Relaxed structures from a DFT study of Co(CO)3(NO) adsorbed on Co/Si-terminated CoSi2(110)

They can include metastable forms and reference structures, such as a clean host or a free molecule. Learned potentials proposed many of the starting structures, and made any amorphous part.

A slab (C3Co31NO4Si60), relaxed in rev-vdW-DF2 with the first 54 atoms held:
99
Lattice="11.3475 0 0 -3.7825 10.6985 0 0 0 25" pbc="T T F"
Co 0 0 6
Si 6.935 0.446 6
Si 9.456 1.337 6
Co 5.043 1.783 6
Si 0.63 2.229 6
Si 3.152 3.12 6
Co -1.261 3.566 6
Si 5.674 4.012 6
Si 8.195 4.904 6
Co 3.783 5.349 6
Si -0.63 5.795 6
Si 1.891 6.687 6
Co -2.522 7.132 6
Si 4.413 7.578 6
Si 6.935 8.47 6
Co 2.522 8.915 6
Si -1.891 9.361 6
Si 0.63 10.253 6
Si 1.261 0.446 7.891
Co 8.195 0.892 7.891
Si 3.783 1.337 7.891
Si 6.304 2.229 7.891
Co 1.891 2.675 7.891
Si 8.826 3.12 7.891
Si 0 4.012 7.891
Co 6.935 4.458 7.891
Si 2.522 4.904 7.891
Si 5.043 5.795 7.891
Co 0.63 6.241 7.891
Si 7.565 6.687 7.891
Si -1.261 7.578 7.891
Co 5.674 8.024 7.891
Si 1.261 8.47 7.891
Si 3.782 9.361 7.891
Co -0.63 9.807 7.891
Si 6.304 10.253 7.891
Co 0 0 9.783
Si 6.935 0.446 9.783
Si 9.456 1.337 9.783
Co 5.043 1.783 9.783
Si 0.63 2.229 9.783
Si 3.152 3.12 9.783
Co -1.261 3.566 9.783
Si 5.674 4.012 9.783
Si 8.195 4.904 9.783
Co 3.783 5.349 9.783
Si -0.63 5.795 9.783
Si 1.891 6.687 9.783
Co -2.522 7.132 9.783
Si 4.413 7.578 9.783
Si 6.935 8.47 9.783
Co 2.522 8.915 9.783
Si -1.891 9.361 9.783
Si 0.63 10.253 9.783
Co 8.189 0.879 11.6
Si 6.364 2.279 11.606
Co 6.941 4.511 11.589
Co 5.662 7.99 11.594
Si 1.202 0.413 11.719
Si 3.874 1.377 11.714
Si 8.811 3.128 11.663
Si -0.004 4.001 11.689
Si 2.522 4.889 11.678
Si 5.015 5.769 11.709
Co 0.627 6.233 11.673
Si 7.589 6.716 11.695
Si -1.261 7.612 11.693
Si 1.272 8.456 11.679
Si 3.785 9.344 11.69
Si 6.274 10.22 11.674
Co 1.891 2.642 11.772
Co -0.597 9.87 11.794
Co 10.035 3.564 13.517
Si 8.166 4.95 13.546
Si -0.717 5.788 13.505
Si 1.976 6.665 13.522
Si 4.437 7.526 13.541
Si 6.821 8.371 13.544
Co 2.55 8.89 13.546
Si 7.052 0.371 13.595
Si 9.338 1.357 13.55
Co 5.327 1.917 13.572
Si 0.477 2.133 13.555
Si 3.202 3.016 13.579
Si 5.82 4.104 13.584
Co 3.786 5.243 13.585
Co -2.53 7.204 13.561
Si -1.963 9.456 13.628
Si 0.709 10.214 13.648
Co 7.363 10.597 13.628
N 4.334 0.954 14.748
O 3.036 1.651 14.755
Co 1.359 0.684 15.367
C 7.181 10.553 15.507
O 6.49 10.239 16.405
C 0.896 1.992 16.486
C -1.645 10.214 16.483
O 0.593 2.783 17.264
O -1.189 9.504 17.264

A slab (C3Co31NO4Si60), relaxed in rev-vdW-DF2 with the first 54 atoms held:
99
Lattice="11.3475 0 0 -3.7825 10.6985 0 0 0 25" pbc="T T F"
Co 0 0 6
Si 6.935 0.446 6
Si 9.456 1.337 6
Co 5.043 1.783 6
Si 0.63 2.229 6
Si 3.152 3.12 6
Co -1.261 3.566 6
Si 5.674 4.012 6
Si 8.195 4.904 6
Co 3.783 5.349 6
Si -0.63 5.795 6
Si 1.891 6.687 6
Co -2.522 7.132 6
Si 4.413 7.578 6
Si 6.935 8.47 6
Co 2.522 8.915 6
Si -1.891 9.361 6
Si 0.63 10.253 6
Si 1.261 0.446 7.891
Co 8.195 0.892 7.891
Si 3.783 1.337 7.891
Si 6.304 2.229 7.891
Co 1.891 2.675 7.891
Si 8.826 3.12 7.891
Si 0 4.012 7.891
Co 6.935 4.458 7.891
Si 2.522 4.904 7.891
Si 5.043 5.795 7.891
Co 0.63 6.241 7.891
Si 7.565 6.687 7.891
Si -1.261 7.578 7.891
Co 5.674 8.024 7.891
Si 1.261 8.47 7.891
Si 3.782 9.361 7.891
Co -0.63 9.807 7.891
Si 6.304 10.253 7.891
Co 0 0 9.783
Si 6.935 0.446 9.783
Si 9.456 1.337 9.783
Co 5.043 1.783 9.783
Si 0.63 2.229 9.783
Si 3.152 3.12 9.783
Co -1.261 3.566 9.783
Si 5.674 4.012 9.783
Si 8.195 4.904 9.783
Co 3.783 5.349 9.783
Si -0.63 5.795 9.783
Si 1.891 6.687 9.783
Co -2.522 7.132 9.783
Si 4.413 7.578 9.783
Si 6.935 8.47 9.783
Co 2.522 8.915 9.783
Si -1.891 9.361 9.783
Si 0.63 10.253 9.783
Co 8.186 0.895 11.616
Co 1.905 2.655 11.637
Co 5.69 8.035 11.601
Si 1.257 0.432 11.68
Si 3.799 1.347 11.704
Si 6.293 2.235 11.691
Si 8.803 3.114 11.698
Si 0.014 3.904 11.657
Co 6.899 4.496 11.722
Si 2.515 4.896 11.676
Si 4.983 5.852 11.7
Co 0.625 6.224 11.704
Si 7.59 6.74 11.73
Si -1.284 7.623 11.67
Si 1.291 8.473 11.701
Si 3.803 9.36 11.675
Co -0.603 9.805 11.656
Si 6.322 10.259 11.693
Si -0.814 5.606 13.186
Si 0.625 2.202 13.527
Si 5.475 4.088 13.485
Si 8.142 4.948 13.529
Co 2.626 8.905 13.546
Si -1.867 9.448 13.53
Si 0.702 10.259 13.538
Si 6.944 0.475 13.565
Si 9.409 1.263 13.551
Co 5.03 1.836 13.561
Si 3.092 3.197 13.589
Co 3.63 5.521 13.568
Si 4.574 7.671 13.625
Si 6.907 8.448 13.559
Co -3.775 10.686 13.559
Co 10.031 3.5 13.678
Si 1.584 6.856 13.722
Co -2.455 7.223 13.69
N -0.893 6.513 14.662
O 0.377 7.097 14.995
C -1.09 3.429 15.537
Co 9.258 5.277 15.591
C 7.756 4.668 16.265
O -0.739 2.857 16.497
O 6.802 4.3 16.799
C -1.43 5.798 17.152
O -1.028 6.162 18.163

A slab (C3Co31NO4Si60), relaxed in rev-vdW-DF2 with the first 54 atoms held:
99
Lattice="11.3475 0 0 -3.7825 10.6985 0 0 0 25" pbc="T T F"
Co 0 0 6
Si 6.935 0.446 6
Si 9.456 1.337 6
Co 5.043 1.783 6
Si 0.63 2.229 6
Si 3.152 3.12 6
Co -1.261 3.566 6
Si 5.674 4.012 6
Si 8.195 4.904 6
Co 3.783 5.349 6
Si -0.63 5.795 6
Si 1.891 6.687 6
Co -2.522 7.132 6
Si 4.413 7.578 6
Si 6.935 8.47 6
Co 2.522 8.915 6
Si -1.891 9.361 6
Si 0.63 10.253 6
Si 1.261 0.446 7.891
Co 8.195 0.892 7.891
Si 3.783 1.337 7.891
Si 6.304 2.229 7.891
Co 1.891 2.675 7.891
Si 8.826 3.12 7.891
Si 0 4.012 7.891
Co 6.935 4.458 7.891
Si 2.522 4.904 7.891
Si 5.043 5.795 7.891
Co 0.63 6.241 7.891
Si 7.565 6.687 7.891
Si -1.261 7.578 7.891
Co 5.674 8.024 7.891
Si 1.261 8.47 7.891
Si 3.782 9.361 7.891
Co -0.63 9.807 7.891
Si 6.304 10.253 7.891
Co 0 0 9.783
Si 6.935 0.446 9.783
Si 9.456 1.337 9.783
Co 5.043 1.783 9.783
Si 0.63 2.229 9.783
Si 3.152 3.12 9.783
Co -1.261 3.566 9.783
Si 5.674 4.012 9.783
Si 8.195 4.904 9.783
Co 3.783 5.349 9.783
Si -0.63 5.795 9.783
Si 1.891 6.687 9.783
Co -2.522 7.132 9.783
Si 4.413 7.578 9.783
Si 6.935 8.47 9.783
Co 2.522 8.915 9.783
Si -1.891 9.361 9.783
Si 0.63 10.253 9.783
Co 8.183 0.847 11.6
Co 6.933 4.441 11.597
Si 5.093 5.835 11.634
Co 5.684 8.073 11.6
Si 1.256 0.473 11.697
Si 3.797 1.315 11.678
Si 6.311 2.208 11.693
Si 8.8 3.081 11.678
Si -0.058 3.985 11.719
Si 2.595 4.936 11.705
Co 0.617 6.224 11.745
Si 7.552 6.688 11.661
Si -1.274 7.579 11.688
Si 1.253 8.458 11.666
Si 3.753 9.323 11.707
Co -0.635 9.805 11.663
Si 6.33 10.278 11.693
Co 1.918 2.728 11.804
Si 6.953 0.37 13.541
Si 9.351 1.228 13.546
Si 8.077 4.93 13.55
Si -0.77 5.691 13.543
Co 8.78 7.128 13.516
Si 4.526 7.613 13.547
Si 6.914 8.5 13.53
Si -1.959 9.354 13.512
Si 0.7 10.233 13.529
Co -0.009 0.054 13.567
Co 5.076 1.756 13.552
Si 0.546 2.316 13.616
Si 3.268 3.092 13.572
Co 9.867 3.461 13.647
Si 5.79 3.95 13.593
Co 4.038 5.435 13.55
Si 1.896 6.543 13.612
Co 2.508 8.793 13.567
N 1.704 5.105 14.665
O 2.975 4.396 14.816
Co 0.144 4.253 15.342
C 9.674 3.409 15.508
O 9 3.108 16.422
C 0.891 3.064 16.452
C -0.344 5.551 16.455
O 1.371 2.365 17.229
O -0.611 6.37 17.217

A slab (C3Co31NO4Si60), relaxed in rev-vdW-DF2 with the first 54 atoms held:
99
Lattice="11.3475 0 0 -3.7825 10.6985 0 0 0 25" pbc="T T F"
Co 0 0 6
Si 6.935 0.446 6
Si 9.456 1.337 6
Co 5.043 1.783 6
Si 0.63 2.229 6
Si 3.152 3.12 6
Co -1.261 3.566 6
Si 5.674 4.012 6
Si 8.195 4.904 6
Co 3.783 5.349 6
Si -0.63 5.795 6
Si 1.891 6.687 6
Co -2.522 7.132 6
Si 4.413 7.578 6
Si 6.935 8.47 6
Co 2.522 8.915 6
Si -1.891 9.361 6
Si 0.63 10.253 6
Si 1.261 0.446 7.891
Co 8.195 0.892 7.891
Si 3.783 1.337 7.891
Si 6.304 2.229 7.891
Co 1.891 2.675 7.891
Si 8.826 3.12 7.891
Si 0 4.012 7.891
Co 6.935 4.458 7.891
Si 2.522 4.904 7.891
Si 5.043 5.795 7.891
Co 0.63 6.241 7.891
Si 7.565 6.687 7.891
Si -1.261 7.578 7.891
Co 5.674 8.024 7.891
Si 1.261 8.47 7.891
Si 3.782 9.361 7.891
Co -0.63 9.807 7.891
Si 6.304 10.253 7.891
Co 0 0 9.783
Si 6.935 0.446 9.783
Si 9.456 1.337 9.783
Co 5.043 1.783 9.783
Si 0.63 2.229 9.783
Si 3.152 3.12 9.783
Co -1.261 3.566 9.783
Si 5.674 4.012 9.783
Si 8.195 4.904 9.783
Co 3.783 5.349 9.783
Si -0.63 5.795 9.783
Si 1.891 6.687 9.783
Co -2.522 7.132 9.783
Si 4.413 7.578 9.783
Si 6.935 8.47 9.783
Co 2.522 8.915 9.783
Si -1.891 9.361 9.783
Si 0.63 10.253 9.783
Co 8.186 0.895 11.615
Co 1.904 2.655 11.638
Co 5.69 8.034 11.601
Si 1.257 0.432 11.681
Si 3.799 1.347 11.703
Si 6.293 2.235 11.691
Si 8.803 3.114 11.697
Si 0.014 3.904 11.657
Co 6.899 4.496 11.723
Si 2.515 4.896 11.676
Si 4.983 5.852 11.7
Co 0.625 6.224 11.704
Si 7.59 6.74 11.731
Si -1.284 7.623 11.671
Si 1.291 8.473 11.701
Si 3.803 9.36 11.675
Co -0.603 9.805 11.657
Si 6.322 10.259 11.693
Si -0.813 5.606 13.187
Si 0.623 2.203 13.528
Si 5.476 4.088 13.486
Si 8.142 4.949 13.529
Co 2.627 8.905 13.546
Si -1.868 9.448 13.529
Si 0.703 10.259 13.537
Si 6.946 0.475 13.565
Si 9.409 1.262 13.55
Co 5.03 1.836 13.561
Si 3.093 3.198 13.588
Co 3.63 5.521 13.568
Si 4.575 7.671 13.626
Si 6.907 8.448 13.559
Co -3.776 10.686 13.559
Co 10.027 3.5 13.678
Si 1.585 6.856 13.722
Co -2.454 7.223 13.691
N -0.892 6.514 14.662
O 0.378 7.098 14.995
C -1.115 3.416 15.537
Co 9.259 5.28 15.592
C 7.747 4.7 16.27
O -0.781 2.835 16.498
O 6.785 4.356 16.807
C -1.409 5.779 17.151
O -0.99 6.127 18.161

A slab (C3Co31NO4Si60), relaxed in rev-vdW-DF2 with the first 54 atoms held:
99
Lattice="11.3475 0 0 -3.7825 10.6985 0 0 0 25" pbc="T T F"
Co 0 0 6
Si 6.935 0.446 6
Si 9.456 1.337 6
Co 5.043 1.783 6
Si 0.63 2.229 6
Si 3.152 3.12 6
Co -1.261 3.566 6
Si 5.674 4.012 6
Si 8.195 4.904 6
Co 3.783 5.349 6
Si -0.63 5.795 6
Si 1.891 6.687 6
Co -2.522 7.132 6
Si 4.413 7.578 6
Si 6.935 8.47 6
Co 2.522 8.915 6
Si -1.891 9.361 6
Si 0.63 10.253 6
Si 1.261 0.446 7.891
Co 8.195 0.892 7.891
Si 3.783 1.337 7.891
Si 6.304 2.229 7.891
Co 1.891 2.675 7.891
Si 8.826 3.12 7.891
Si 0 4.012 7.891
Co 6.935 4.458 7.891
Si 2.522 4.904 7.891
Si 5.043 5.795 7.891
Co 0.63 6.241 7.891
Si 7.565 6.687 7.891
Si -1.261 7.578 7.891
Co 5.674 8.024 7.891
Si 1.261 8.47 7.891
Si 3.782 9.361 7.891
Co -0.63 9.807 7.891
Si 6.304 10.253 7.891
Co 0 0 9.783
Si 6.935 0.446 9.783
Si 9.456 1.337 9.783
Co 5.043 1.783 9.783
Si 0.63 2.229 9.783
Si 3.152 3.12 9.783
Co -1.261 3.566 9.783
Si 5.674 4.012 9.783
Si 8.195 4.904 9.783
Co 3.783 5.349 9.783
Si -0.63 5.795 9.783
Si 1.891 6.687 9.783
Co -2.522 7.132 9.783
Si 4.413 7.578 9.783
Si 6.935 8.47 9.783
Co 2.522 8.915 9.783
Si -1.891 9.361 9.783
Si 0.63 10.253 9.783
Co 8.181 0.889 11.638
Co 1.882 2.66 11.627
Co 6.939 4.462 11.614
Co -0.599 9.828 11.649
Si 1.237 0.451 11.706
Si 3.792 1.357 11.709
Si 6.293 2.233 11.7
Si 8.831 3.121 11.68
Si -0.017 3.996 11.675
Si 2.533 4.89 11.705
Si 5.03 5.768 11.701
Co 0.629 6.239 11.652
Si 7.593 6.683 11.707
Si -1.262 7.573 11.694
Co 5.669 8.016 11.696
Si 1.268 8.465 11.697
Si 3.764 9.369 11.693
Si 6.311 10.267 11.704
Si -1.901 9.362 13.411
Si 9.42 1.339 13.539
Si 0.618 2.251 13.523
Co 10.077 3.558 13.538
Si 8.177 4.878 13.545
Si -0.65 5.76 13.493
Si 1.9 6.663 13.548
Si 4.348 7.522 13.511
Si 6.872 8.442 13.544
Si 6.928 0.47 13.591
Co 5.043 1.868 13.571
Si 3.068 3.088 13.565
Si 5.764 4.065 13.563
Co 3.791 5.294 13.589
Co 2.535 8.904 13.552
Si 0.665 10.301 13.649
Co 11.33 -0.001 13.669
Co -2.515 7.129 13.665
N -0.714 9.804 14.698
Co 8.114 8.885 15.365
C 0.146 0.123 15.547
C -2.268 7.148 15.533
O -1.178 9.641 15.904
O 0.103 0.809 16.495
O -1.832 6.614 16.481
C 7.053 8.471 16.727
O 6.332 8.185 17.576
